Calculated properties

| Compound | Symmetry | System | Theory | Remark | Result |
|---|---|---|---|---|---|
| ZrTi2N3 | I4/mmm | (110) surface, 8.7 Å film | PET-OMAD-S (machine-learned potential) | - | surface energy 1.26 J/m² |
| Li2TaNbO6 | R-3 | tin-on-tantalum substitution (SnTa), substituted fraction x = 1/4 | PBE | - | net spin moment of the cell 0.943 μB; largest spin moment on one atom 0.060 μB |
| Ti5NbRu6 | I4/mmm | neutral antisite titanium on the ruthenium sublattice (TiRu) (next to 2 Nb and 6 Ti), supercell size: 24 atoms, reference: pure elements | PET-MAD-S 1.6 (machine-learned potential) | - | formation energy 1.32 eV |
| C14 ZrAl2 | - | - | LAK | - | density of states within about 0.4 eV of the Fermi level 0.323 states/eV per atom |
| Cd3HgZn4Se8 | R3m | - | PBE | - | lattice constant a 8.424 Å; lattice constant c 20.82 Å |
| CoP | - | (001) film, thickness of about 11 Å, with substitution of the outermost P by B | PBEsol | doubtful | height between the outermost atoms 8.834 Å |
| InAl2N3 | Cmc21 | - | PBEsol | - | mean electronic relative permittivity 5.529; long-wavelength refractive index (mean over directions) 2.351 |
| CsRbTeSe4 | Cm | - | SevenNet-0 (machine-learned potential) | doubtful: it relaxed to a cell whose proportions differ from the given one's by over 8% | shear modulus (Hill average) 3.89 GPa; Young's modulus (Hill average) 10.32 GPa; highest zone-centre vibration of the computed cell 217.3 cm⁻¹; Poisson's ratio (Hill average) 0.325; longitudinal speed of sound in a polycrystal 1.886 km/s; transverse speed of sound in a polycrystal 0.960 km/s |